formula	symmetry	case	functional	remark	substitutional energy [eV]
Hf1 S6 Zr2	P-3m1	titanium substituting for hafnium, 1/4 substitution	SCAN	doubtful: it includes the strain energy of another functional's geometry	1.05
C3 Ge2 Si1	Cm	indium substituting for germanium (3-fold site), 1/12 substitution	SCAN	doubtful: it includes the strain energy of another functional's geometry	1.36
Pb3 Se3 Sn1 Te1	Cm	bismuth substituting for tellurium, 1/4 substitution	PET-OMat-S (machine-learned potential)	-	1.23
Al2 Ga1 In1 N4	Pm	mercury substituting for gallium, 1/4 substitution	PBE	doubtful: it includes the strain energy of another functional's geometry	4.52
As1 Be1 Li1	P4/nmm	phosphorus substituting for arsenic, 1/8 substitution	SevenNet-l3i5 (machine-learned potential)	-	-0.36
hexagonal ReB2	P63/mmc	C substituting for B, 1 in 16	PET-OMat-S (machine-learned potential)	-	1.70
As1 In2 Sb1	P4mm	germanium substituting for arsenic (site 1 of 4), 1/8 substitution	PET-MAD-S 1.6 (machine-learned potential)	-	0.55
C1 Ge1 Si1 Sn1	P63mc	indium substituting for germanium, 1/8 substitution	PBEsol	-	1.29
Ge6 Pb1 Si5	P3m1	antimony substituting for germanium (site 2 of 6), 1/18 substitution	PBE	-	0.82
Mo1 N2 Nb1	Pmm2	tungsten substituting for niobium, 1/8 substitution	r2SCAN	-	2.27
Au1 Hf2	I4/mmm	titanium substituting for hafnium, doped at 1 in 18, biaxially strained by -0.75% in the (001) plane	AM05	doubtful: it includes the strain energy of another functional's geometry	0.25
Al1 Ga3 N4	Pm	lead substituting for aluminum, 1/4 substitution	PBEsol	-	5.95